Crystal & Symmetry & Method & Result \\
\hline
tetragonal O$_2$TeY$_2$ & I4/mmm & r2SCAN meta-GGA & per-atom electron population of the occupied Te(5p) states 4.8; VBM-referenced center of mass of the occupied Te 5p partial DOS -2.02 eV \\
YAg5Zn7 & Imm2 & r2SCAN meta-GGA & per-atom electron population of the occupied Y(4d) states 2.5; occupied Y 4d band center relative to the Fermi level -2.02 eV; per-atom electron population of the occupied Ag(4d) states 9.8; occupied Ag 4d band center relative to the Fermi level -5.29 eV; per-atom electron population of the occupied Zn(3d) states 10; occupied Zn 3d band center relative to the Fermi level -7.52 eV \\
orthorhombic Au$_5$In$_2$Sr & Immm & r2SCAN meta-GGA & per-atom electron population of the occupied Au(5d) states 9.7; occupied Au 5d band center relative to the Fermi level -4.52 eV; per-atom electron population of the occupied In(5s) states 1.4; occupied In 5s band center relative to the Fermi level -5.58 eV; per-atom electron population of the occupied In(5p) states 2.3; occupied In 5p band center relative to the Fermi level -3.24 eV \\
rhombohedral BiGd$_3$O$_{14}$Sn$_4$ & R$\bar{3}$m & r2SCAN meta-GGA & per-atom electron population of the occupied Gd(5d) states 1.1; VBM-referenced center of mass of the occupied Gd 5d partial DOS -2.60 eV; per-atom electron population of the occupied Gd(4f) states 7.1; VBM-referenced center of mass of the occupied Gd 4f partial DOS -2.61 eV; per-atom electron population of the occupied Bi(6s) states 1.9; VBM-referenced center of mass of the occupied Bi 6s partial DOS -7.82 eV \\
Pd8In2Te & P4/mmm & r2SCAN meta-GGA & per-atom electron population of the occupied Te(5s) states 1.7; occupied Te 5s band center relative to the Fermi level -13.00 eV; per-atom electron population of the occupied Te(5p) states 4.0; occupied Te 5p band center relative to the Fermi level -4.98 eV \\
Sr2ZrPd3Sb4 & P-4m2 & r2SCAN meta-GGA & per-atom electron population of the occupied Sb(5p) states 3.8; occupied Sb 5p band center relative to the Fermi level -3.40 eV \\
orthorhombic Ca$_3$Ga$_4$Ge$_4$ & Immm & r2SCAN meta-GGA & per-atom electron population of the occupied Ge(4p) states 3.1; occupied Ge 4p band center relative to the Fermi level -3.15 eV \\
hexagonal LaNi$_6$Si$_4$ & P$\bar{6}$m2 & r2SCAN meta-GGA & per-atom electron population of the occupied Si(3p) states 3.0; occupied Si 3p band center relative to the Fermi level -4.34 eV \\
monoclinic CoCuO$_8$P$_2$ & P2$_1$/m & r2SCAN+U & per-atom electron population of the occupied Cu(3d) states 9.1; VBM-referenced center of mass of the occupied Cu 3d partial DOS -3.91 eV; per-atom electron population of the occupied Co(3d) states 6.8; VBM-referenced center of mass of the occupied Co 3d partial DOS -4.66 eV; per-atom electron population of the occupied P(3p) states 1.0; VBM-referenced center of mass of the occupied P 3p partial DOS -5.13 eV \\
Pd3Cu2Au3 & Pmmm & r2SCAN meta-GGA & per-atom electron population of the occupied Pd(4d) states 9.5; occupied Pd 4d band center relative to the Fermi level -2.30 eV; per-atom electron population of the occupied Cu(3d) states 9.8; occupied Cu 3d band center relative to the Fermi level -2.09 eV; per-atom electron population of the occupied Au(5d) states 9.7; occupied Au 5d band center relative to the Fermi level -4.28 eV \\
rhombohedral O$_{12}$Rb$_2$SiTe$_3$ & R$\bar{3}$m & r2SCAN meta-GGA & per-atom electron population of the occupied Rb(4p) states 6.0; VBM-referenced center of mass of the occupied Rb 4p partial DOS -8.44 eV; per-atom electron population of the occupied Si(3p) states 0.9; VBM-referenced center of mass of the occupied Si 3p partial DOS -5.69 eV; per-atom electron population of the occupied Te(5s) states 0.7; VBM-referenced center of mass of the occupied Te 5s partial DOS -10.36 eV \\
Ba2Au3Ga4Si & P-4m2 & r2SCAN meta-GGA & per-atom electron population of the occupied Ga(4p) states 2.4; occupied Ga 4p band center relative to the Fermi level -3.01 eV; per-atom electron population of the occupied Si(3p) states 2.9; occupied Si 3p band center relative to the Fermi level -3.20 eV \\
Rb4PuF10 & C2/m & r2SCAN+U & per-atom electron population of the occupied F(2p) states 5.5; VBM-referenced center of mass of the occupied F 2p partial DOS -1.37 eV \\
orthorhombic Ga$_5$Pd$_4$Y$_2$ & Fmmm & r2SCAN meta-GGA & per-atom electron population of the occupied Y(4d) states 1.9; occupied Y 4d band center relative to the Fermi level -2.39 eV; per-atom electron population of the occupied Pd(4d) states 9.2; occupied Pd 4d band center relative to the Fermi level -3.58 eV; per-atom electron population of the occupied Ga(4s) states 1.0; occupied Ga 4s band center relative to the Fermi level -7.08 eV \\
monoclinic BaPRbTe$_4$ & P2$_1$/m & r2SCAN+rVV10 & per-atom electron population of the occupied Rb(4p) states 6.0; VBM-referenced center of mass of the occupied Rb 4p partial DOS -11.30 eV; per-atom electron population of the occupied Ba(5p) states 6.0; VBM-referenced center of mass of the occupied Ba 5p partial DOS -13.12 eV; per-atom electron population of the occupied P(3p) states 3.2; VBM-referenced center of mass of the occupied P 3p partial DOS -5.67 eV \\
orthorhombic AuGa$_4$RhY$_2$ & Amm2 & r2SCAN meta-GGA & per-atom electron population of the occupied Ga(4s) states 1.1; occupied Ga 4s band center relative to the Fermi level -6.74 eV; per-atom electron population of the occupied Ga(4p) states 2.3; occupied Ga 4p band center relative to the Fermi level -3.04 eV \\
CaZr4Ru5 & P4/mmm & r2SCAN meta-GGA & per-atom electron population of the occupied Zr(4d) states 2.9; occupied Zr 4d band center relative to the Fermi level -2.59 eV; per-atom electron population of the occupied Ru(4d) states 7.5; occupied Ru 4d band center relative to the Fermi level -2.17 eV \\
AgRhTeO6 & P-31c & r2SCAN meta-GGA & per-atom electron population of the occupied Te(5p) states 1.2; occupied Te 5p band center relative to the Fermi level -6.30 eV; per-atom electron population of the occupied O(2p) states 4.9; occupied O 2p band center relative to the Fermi level -3.72 eV \\
Pt5GaAl2 & Pbam & r2SCAN meta-GGA & per-atom electron population of the occupied Pt(5d) states 9.0; occupied Pt 5d band center relative to the Fermi level -4.14 eV; per-atom electron population of the occupied Ga(4s) states 1.1; occupied Ga 4s band center relative to the Fermi level -8.48 eV; per-atom electron population of the occupied Ga(4p) states 2.3; occupied Ga 4p band center relative to the Fermi level -5.15 eV \\
La2RhSe & R-3m & r2SCAN+rVV10 & per-atom electron population of the occupied Se(4p) states 4.5; occupied Se 4p band center relative to the Fermi level -3.75 eV \\
YNiCu2Zn & Imm2 & r2SCAN meta-GGA & per-atom electron population of the occupied Zn(3d) states 10; occupied Zn 3d band center relative to the Fermi level -7.42 eV \\
monoclinic Ba$_2$NpO$_6$Sr & P2$_1$/c & r2SCAN+U & per-atom electron population of the occupied O(2p) states 4.9; VBM-referenced center of mass of the occupied O 2p partial DOS -1.56 eV \\
cubic CdCr$_4$CuSe$_8$ & F$\bar{4}$3m & r2SCAN meta-GGA & per-atom electron population of the occupied Cu(3d) states 9.7; occupied Cu 3d band center relative to the Fermi level -1.88 eV; per-atom electron population of the occupied Cd(4d) states 10; occupied Cd 4d band center relative to the Fermi level -8.59 eV; per-atom electron population of the occupied Cr(3d) states 4.7; occupied Cr 3d band center relative to the Fermi level -2.09 eV \\
orthorhombic Ba$_2$InS$_5$Zr & Cmc2$_1$ & r2SCAN+rVV10 & per-atom electron population of the occupied S(3p) states 5.0; occupied S 3p band center relative to the Fermi level -4.19 eV \\